Calculated properties

Crystal & Case & Method & Remark & Bader charge of W (ground state) [e] & Bader charge of W (with the core hole, counting its charge) [e] \\
\hline
clean W(110) & surface W atom (bonded to 2 H and 10 W; 0.1 Å above the adsorbate-free surface's top heavy atom) beside intact adsorbed H2, θ = 0.88 nm⁻² & r²SCAN on r²SCAN+rVV10 geometries & partly dissociated, with a bond stretched by over 18%; at best metastable, as a reacted form is lower & 0.11 & -0.49 \\